Calculated properties

- SiC [C2/m]: DFT (PBEsol) enthalpy of formation 0.2 eV per atom [expt.: SiC (cubic, beta, F-43m): formation enthalpy -0.338 eV/atom (298.15 K)]
- Ta4Fe4BiSb3 [P-43m]: DFT (PBEsol) effective mass of electrons 0.35 m_e
- LaY3Zr4O14 [R-3m]: DFT (PBE) calculated energy gap 3.2 eV
- Ge7Si5 [P3m1], Sb dopant on a Si site (Sb_Si) (site 4 of 5), 1 of 15 replaced: PET-OMat-S (machine-learned potential) energy of substitution 0.6 eV
- (010)-oriented YF3 surface [Pnma], 3.5 Å thick layer: SevenNet-l3i5+D3(BJ) (machine-learned potential) surface energy σ 0.6 J m-2
- InCu3O2 [R-3m]: SevenNet-0 (machine-learned potential) (remark: doubtful: it relaxed to a cell whose proportions differ from the given one's by over 8%) mean atomic volume 15 Å³ per atom
- CoTe2 [Pa-3], (110) surface, 4.4 Å film: DFT (LDA) density of electronic states g(E) within roughly 0.2 eV on either side of the Fermi level 0.978 states/eV per atom
- Cu2Sb-type MnAlGe: DFT (PBEsol) magnetization M 0.6 Bohr magnetons per atom [expt.: saturation moment per atom 0.567 μB (Cu2Sb type, spontaneous moment)]
- (100)-oriented PbSn surface [Pmma], 11.8 Å thick layer: DFT (PBEsol) WF 4.2 eV
- ZnNiTe2 [P-3m1], (10-10) surface, 11.0 Å film: DFT (PBEsol) WF 4.8 eV
- B20 NiSi [P213], Pt substituting for Ni, 1 in 16: DFT (PBEsol) density of electronic states g(E) within roughly 0.4 eV on either side of the Fermi level 0.369 states/eV per atom
- (0001)-oriented Sc2O3 surface [R-3c], 4.7 Å thick layer: DFT (PBEsol) ionization potential 4.0 eV
- Ge2AsP, sheet: PBE+D3(BJ) ionization potential 5.4 eV
- Bi3SbTe6 [Cm], freestanding sheet, 1-layer-thick film: PBE+D3(BJ) ionization potential 5.2 eV
- GeSiO4 [Cmmm], N substituting for O (next to 1 Ge and 2 Si), under +2% of biaxial strain in the (001) plane ({001} on the underlying tetragonal axes), 12.5% N: DFT (PBEsol) total spin magnetic moment of the cell 1 μB
- Rb2NiF6 [Fm-3m]: HSE03 calculated largest energy gap near the Fermi level 5.443 eV, calculated occupied-unoccupied gap 4.135 eV
- (11-20)-oriented Cs2O surface [R-3m], 6.4 Å thick layer: PBE+D3(BJ) calculated energy gap 0.6 eV [expt.: bulk Cs2O (R-3m): band gap 2.0 eV]
- (001)-oriented rock-salt MgSe surface [Fm-3m], 8.2 Å thick layer: DFT (PBEsol) ionization potential 5.4 eV
- Mo2CrN3 [R32]: PET-OMat-S (machine-learned potential) enthalpy of formation -0.5 eV per atom
- SnSi2Ge3 [I-4m2], neutral Ge-on-Si antisite (Ge_Si), 30-atom supercell: hybrid DFT (HSE06) calculated largest energy gap near the Fermi level 0.765 eV, calculated occupied-unoccupied gap 0.765 eV
- ZrO2 [P42/nmc], (100) surface, 9.1 Å film: DFT (LDA) ionization potential 5.6 eV
- wurtzite AlAs [P63mc], neutral Al-on-As antisite, 36-atom cell: PBE+D3(BJ) (remark: doubtful) total spin magnetic moment of the cell 0.349 μB, maximum spin magnetic moment on a single atom 0.028 μB
- W4S7Te [Cm], freestanding sheet, 2 layers thick: WC (remark: doubtful) EA 4.7 eV
- (11-20)-oriented NiFe surface [P-6m2], 4.9 Å thick layer: DFT (r2SCAN) WF 4.2 eV